Simulation summary

* monoclinic WAl5 (space group C2/c, No. 15): r²SCAN+SOC D(E) averaged from about 0.4 eV below to about 0.4 eV above EF 0.252 states/eV per atom